formula & case & method & remark & result \\
\hline
clean cubic TaN(100) in a distorted geometry & surface Ta atom (bonded to 5 N, and to S of the adsorbate; 0.6 Å below the adsorbate-free surface's top heavy atom) beside intact adsorbed EtSH, coverage 0.65 per nm² & r2SCAN+rVV10 & the thin slab distorts; the surface is metastable, as it has a lower form & shortest bond length Ta-N 2.19 Å; longest bond length Ta-N 2.28 Å; bond length Ta-S (to the adsorbate) 2.62 Å \\
bare non-crystalline InGaZnO4 & Ta atom (in C8H24N4Ta; bonded to 4 N, and to O of the surface) of the adsorbed product of the step Ta(NMe2)5 → Ta(NMe2)4* + NMe2*, coverage 0.86 per nm² & r2SCAN+rVV10 & one small patch, and a learned potential made the glass; the product may have lower forms & shortest bond length Ta-N 1.96 Å; longest bond length Ta-N 2.38 Å; bond length Ta-O (to the surface) 1.88 Å; height above the adsorbate-free surface's top heavy atom 1.4 Å \\